First-principles data

crystal, case, functional, remark, result
"Se-doped SiGe (F-43m, 7.3×10²⁰ cm⁻³, 3.12% of Ge sites substituted)", "ordered alloy, neutral dopants in a periodic supercell, undoped r2SCAN lattice parameters, without SOC", r2SCAN meta-GGA, not checked against measurements; its carriers are neither clearly free nor bound; the conduction band edge is ill-defined, conduction band edge shift ΔE_c on doping (lowest split level) -0.251 eV; spectral weight carried by the lowest level arising from the conduction-band-edge splitting 53 %; energy shift on doping of the second-lowest component of the split conduction band minimum 0.017 eV; unfolded spectral weight of the second-lowest component of the split conduction band minimum 19 %; energy shift due to doping of the third-lowest-lying level of the split conduction band bottom 0.259 eV; spectral weight of the third-lowest split conduction-band-edge level 27 %
4H polytype of SiC (P6₃mc) in which cadmium occupies 1.56% of the carbon sites (7.6×10²⁰ dopants per cm³), "periodically repeated neutral dopants, h site coordinated by 4 Si, r2SCAN lattice constants of the pristine host, site symmetry 3m, no SOC", HSE06 on r²SCAN geometries, not checked against measurements, "doping-induced energy shift of the lowest sublevel of the split minority-spin conduction band minimum 0.008 eV; spectral weight, lowest split CBM level (minority spin) 19 %; shift due to doping of the second-lowest minority-spin level arising from the splitting of the conduction band minimum (CBM) 0.078 eV; minority-spin spectral weight of the second-lowest CBM sublevel 63 %"
GaAlAs₂ (space group P-4m2) in which Si replaces 3.12% of the As atoms (6.8×10²⁰ cm⁻³), "ordered alloy, neutral dopants in a periodic supercell, undoped r2SCAN lattice parameters, without SOC", HSE06 on r²SCAN geometries, not checked against measurements, conduction band edge shift ΔE_c on doping (lowest split level) 0.035 eV; spectral weight carried by the lowest level arising from the conduction-band-edge splitting 83 %; energy shift on doping of the second-lowest component of the split conduction band minimum 0.167 eV; unfolded spectral weight of the second-lowest component of the split conduction band minimum 13 %
cubic BN (F-43m) with Se on 6.25% of the N sites (5.3×10²¹ cm⁻³), "periodic array of neutral dopants, at the undoped r2SCAN lattice, no spin-orbit coupling", TASK on r²SCAN geometries, not checked against measurements, conduction band edge shift ΔE_c on doping (lowest split level) -1.028 eV; spectral weight carried by the lowest level arising from the conduction-band-edge splitting 31 %; energy shift on doping of the second-lowest component of the split conduction band minimum -0.192 eV; unfolded spectral weight of the second-lowest component of the split conduction band minimum 66 %
"O-doped 2H-WSe₂ (P63/mmc, 6.25% of Se sites substituted, 2.0×10²¹ cm⁻³)", "layered crystal in bulk form, neutral dopant superlattice, r2SCAN+rVV10 cell parameters of the undoped host, SOC excluded", r²SCAN on r²SCAN+rVV10 geometries, not checked against measurements, conduction band edge shift ΔE_c on doping (lowest split level) -0.075 eV; spectral weight carried by the lowest level arising from the conduction-band-edge splitting 9 %; energy shift on doping of the second-lowest component of the split conduction band minimum 0.074 eV; unfolded spectral weight of the second-lowest component of the split conduction band minimum 48 %; energy shift due to doping of the third-lowest-lying level of the split conduction band bottom 0.163 eV; spectral weight of the third-lowest split conduction-band-edge level 16 %
"Te-doped AlAs (F-43m, 6.8×10²⁰ cm⁻³, 3.12% of As sites substituted)", "periodically repeated neutral dopants, lattice constants fixed at the undoped r2SCAN values, no SOC", TASK on r²SCAN geometries, not checked against measurements, conduction band edge shift ΔE_c on doping (lowest split level) -0.225 eV; spectral weight carried by the lowest level arising from the conduction-band-edge splitting 33 %; energy shift on doping of the second-lowest component of the split conduction band minimum -0.027 eV; unfolded spectral weight of the second-lowest component of the split conduction band minimum 67 %
ZnTe (F-43m) with a substitutional bromine concentration of 1.1×10²¹ cm⁻³ (6.25% of the tellurium sublattice), "periodically repeated neutral impurity, at the pure host's r2SCAN+rVV10 lattice constants, SOC not included", HSE06 on r²SCAN geometries, not checked against measurements, conduction band edge shift ΔE_c on doping (lowest split level) -0.330 eV; spectral weight carried by the lowest level arising from the conduction-band-edge splitting 87 %; energy shift on doping of the second-lowest component of the split conduction band minimum 0.570 eV; unfolded spectral weight of the second-lowest component of the split conduction band minimum 8 %
AlAs (F-43m) with a substitutional tellurium concentration of 1.4×10²¹ cm⁻³ (6.25% of the arsenic sublattice), "periodically repeated neutral dopants, lattice constants fixed at the undoped r2SCAN values, no SOC", r2SCAN meta-GGA, not checked against measurements, conduction band edge shift ΔE_c on doping (lowest split level) -0.287 eV; spectral weight carried by the lowest level arising from the conduction-band-edge splitting 33 %; energy shift on doping of the second-lowest component of the split conduction band minimum 0.013 eV; unfolded spectral weight of the second-lowest component of the split conduction band minimum 67 %